Simulation summary

## ReNF [Pca21, #29], non-spin-polarized
r2SCAN results
D_calc: 10.61 g/cm3
cohesive energy per atom: 5.25 eV atom⁻¹
electronic density of states at the Fermi level N(E_F): 0.379 per eV per atom